{"formula": "ErCoC", "sg": "P42/mmc", "xc": "PBEsol", "lattice constant a [Å]": 3.577, "lattice constant c [Å]": 6.687, "density [g/cm³]": 9.245, "mean distance to the nearest neighbour [Å]": 2.008, "mean distance from C to its 2 nearest neighbours [Å]": 1.789}
{"formula": "Al10 Co1 Cu1 W4", "sg": "P4/mmm, tetragonal", "case": "substitutional rhenium on the tungsten site (next to 8 Al and 4 Cu), 12.5% Re", "xc": "PBEsol", "lattice constant a [Å]": 3.739, "lattice constant c [Å]": 16.33, "mean distance from the doped site to its 12 nearest neighbours [Å]": 2.682, "change in volume per atom [%]": -0.470}